DFT results

1. GeBiSbTe4, neutral Ge vacancy (VGe) in a sheet, 28-atom cell, from the pure elements: PBE defect formation enthalpy ΔHf 1.61 eV
2. ordered In0.5Ga1.5O3 (R3), neutral Ga vacancy (VGa) (site 2 of 3), 40-atom cell, from the pure elements: SevenNet-0 (machine-learned potential) defect formation enthalpy ΔHf 8.32 eV
3. NiAl7 (P-1), neutral Ni vacancy (VNi), 32-atom cell, Al-rich: r2SCAN defect formation enthalpy ΔHf 0.73 eV
4. TiCuAl4 (I-4m2), neutral Cu vacancy (VCu), 24-atom cell, from the pure elements: PET-OMat-S (machine-learned potential) defect formation enthalpy ΔHf 1.13 eV
5. Ga7PAs5Sb (Cm), neutral Sb interstitial (Sb_{i}), 42-atom cell, from the pure elements: r2SCAN defect formation enthalpy ΔHf 4.37 eV
6. GeSi2N4 (P21/m), neutral N vacancy (site 2 of 4), 28-atom cell, from the pure elements: PBE+D3(BJ) (remark: doubtful: it includes the strain energy of another functional's geometry) defect formation enthalpy ΔHf 4.65 eV
7. LaGaTe3 (P3m1), neutral Te-on-Ga antisite, 35-atom cell, from the pure elements: PBE+D3(BJ) defect formation enthalpy ΔHf 1.60 eV
8. NbSiC2 (R3m), neutral Nb-on-Si antisite (NbSi), 28-atom cell, from the pure elements: PBE defect formation enthalpy ΔHf -0.12 eV
9. In2AlP2As (Imm2), neutral Al vacancy (VAl), 30-atom cell, from the pure elements: SevenNet-l3i5 (machine-learned potential) defect formation enthalpy ΔHf 3.21 eV
10. TiP-type ZrAs (P63/mmc), neutral B interstitial, 32-atom cell, As-rich: LDA (remark: doubtful: it includes the strain energy of another functional's geometry) defect formation enthalpy ΔHf 2.14 eV
11. MnS (Cmc21), neutral Mn interstitial (Mn_{i}), 32-atom cell, S-rich: PBE defect formation enthalpy ΔHf 2.97 eV
12. Na2Re2AsP (P4mm), neutral As vacancy, under +3% of biaxial strain in the (001) plane, 24-atom cell, from the pure elements: PBE defect formation enthalpy ΔHf 3.08 eV
13. Zn4S2SeTe (R3m), neutral Se vacancy (VSe), 32-atom cell, from the pure elements: PBE defect formation enthalpy ΔHf 3.31 eV
14. Hf5CN4 (R-3m), neutral Hf vacancy (site 3 of 3), 30-atom cell, from the pure elements: PET-OMat-S (machine-learned potential) defect formation enthalpy ΔHf 2.04 eV
15. SnO2 (P42/nmc), neutral O vacancy (VO), 24-atom cell, Sn-rich: PW91 (remark: doubtful: it includes the strain energy of another functional's geometry) defect formation enthalpy ΔHf 0.51 eV
16. GeSi5 (P-3m1), neutral Ge-on-Si antisite (GeSi) (site 1 of 5), 48-atom cell, Ge-rich: PBE defect formation enthalpy ΔHf 0.09 eV